Crystal, Space group, Case, Theory, Result
C₄H₆As₁₀, P2₁/c, at a pressure of 1 GPa, HSE06+D3(BJ), theoretical minimum direct band gap 0.461 eV
C8H18N2Se4, C2/m, on the lattice of C8H18N2S4, HSE12s, theoretical minimum direct band gap 2.443 eV
GeHfO₃, Pm3̄m, -, TM, theoretical minimum direct band gap 1.845 eV
BaSr₃O₈, Fmmm, -3% uniaxial strain parallel to [001], HSE06, "theoretical minimum direct band gap 4.205 eV; energy difference ΔE with respect to the unstrained lattice 9.020 meV/atom; uniaxial stress (+ tensile, − compressive) -6.193 GPa"